At the PBEsol+DMFT level, γ-titanium aluminide (space group P4/mmm) shows a largest persistent d-electron local moment in the paramagnet of 0.319 μB, a maximum equal-time d-shell moment of 1.660 μB and a mass enhancement factor of 1.309. According to PET-MAD-S 1.6 (machine-learned potential), Ti₂RhAl₅ intermetallic (space group Cmmm) (remark: without LO-TO splitting) has an ω_max(Γ) of 380 cm-1. According to PET-OMAD-S (machine-learned potential), InAl₂NP₂ (space group I4̄m2) has an enthalpy of formation of -0.47 eV/atom. At the PET-OMAD-S (machine-learned potential) level, MgHgS2 (space group I41/amd) shows an enthalpy of formation of -0.75 eV/atom. At the HSE06 hybrid DFT level, yttrium indium gallium phosphide (Y₆In₂GaP₃) (space group C2/m) (+1% (010) biaxial strain, out-of-plane dimension fixed) shows a density of electronic states g(E) within roughly 0.4 eV on either side of the Fermi level of 0.380 states/eV per atom, a strain-induced change in total energy of 2.513 meV/atom and a mean in-plane normal stress in the tension-positive convention of 1.496 GPa. At the DFT (PBEsol) level, BaNiSi2 (space group R3m) shows a bulk resistivity at room temperature of 37.9 μΩ·cm. According to PET-OMat-S (machine-learned potential), magnesium hafnium nitride (MgHfN₂) (space group I4₁/amd) (+1.2% uniaxial strain parallel to [100]) has a volume of 11.4 A^3/atom. At the DFT (PBEsol) level, TlCdAsCl6 (space group P312) shows a frequency of the lowest Γ-point optical mode (negative values denote imaginary frequencies) of 32.28 cm-1, an average high-frequency dielectric constant of 4.014, a mean long-wavelength refractive index of 2.003 and a n_e − n_o of -0.075. According to HSE06 hybrid DFT, Cu₂CdSnSeTe₃ (space group Cm) (-1.5% uniaxial strain parallel to [010]) has a computed E_g (direct) of 0.696 eV, a strain-induced change in total energy of 1.225 meV/atom and a uniaxial stress (+ tensile, − compressive) of -0.901 GPa. At the r2SCAN meta-GGA level, zinc-blende GaSb (space group F-43m) (+0.75% shear strain between [110] and [001]) shows a mean nearest-neighbour distance of 2.652 angstrom, a shortest Sb–neighbor distance in the first coordination shell of 2.652 angstrom and a d_max from Sb to its first coordination shell of 2.660 angstrom. According to DFT-LDA, barium copper oxide (Ba₂Cu₃O₅) (space group Cmmm) has an enthalpy of formation of -1.75 eV/atom. According to DFT (PBEsol), CuInSi₂O₆ (space group R32) has a v_t (polycrystal) of 3.925 km/s and a Debye temperature Θ_D from the average sound velocity of 634.5 K.